{"formula": "intermetallic Hf6CoBi2", "sg": "P-62m", "xc": "r2SCAN", "unscreened free-electron (Drude) plasma energy [eV]": 3.27, "smallest eigenvalue of the unscreened plasma frequency tensor [eV]": 1.69, "lowest plasmon energy ħω_pl [eV]": 18.02, "αs (opaque sample) [%]": 46, "daylight transmittance of a 10 nm film [%]": 25, "hyperbolic window width [eV]": 0.00}
{"formula": "Sc3Si5 (scandium silicide)", "sg": "Fdd2", "xc": "r2SCAN", "unscreened free-electron (Drude) plasma energy [eV]": 3.22, "smallest eigenvalue of the unscreened plasma frequency tensor [eV]": 2.70, "lowest plasmon energy ħω_pl [eV]": 17.24, "αs (opaque sample) [%]": 43, "daylight transmittance of a 10 nm film [%]": 19, "hyperbolic window width [eV]": 0.00}
{"formula": "intermetallic Ba2MgZn3Al4", "sg": "P-4m2", "xc": "r2SCAN", "unscreened free-electron (Drude) plasma energy [eV]": 4.82, "smallest eigenvalue of the unscreened plasma frequency tensor [eV]": 4.50, "lowest plasmon energy ħω_pl [eV]": 11.22, "−ε′/ε″ (633 nm)": 0.18, "αs (opaque sample) [%]": 40, "daylight transmittance of a 10 nm film [%]": 25}
{"formula": "intermetallic MgIn3Ga4", "sg": "C2/m", "xc": "r2SCAN", "unscreened free-electron (Drude) plasma energy [eV]": 7.62, "smallest eigenvalue of the unscreened plasma frequency tensor [eV]": 7.04, "lowest plasmon energy ħω_pl [eV]": 12.28, "−ε′/ε″ (633 nm)": 1.4, "αs (opaque sample) [%]": 14, "daylight transmittance of a 10 nm film [%]": 11}